At the r2SCAN with HSE06 band edges level, a film of ytterbium on cadmium telluride (001) (remark: this method failed a lab check: a barrier's change between two contacts on one III–V crystal; this method failed a lab check: a barrier's change between two nitrides or other such compounds on Si or Ge) shows an n-type barrier height of -0.415 eV and a p-type barrier height of 1.66 eV.
According to r2SCAN+rVV10 with HSE06 band edges, Bi2TeO5(100) [Aem2] covered by yttrium monosilicide (111) [Cmcm], coincidence cell 2 (remark: this method failed a lab check: a barrier's change between two metals on one substrate) has an n-type barrier height of 0.295 eV and a p-type barrier height of 2.79 eV.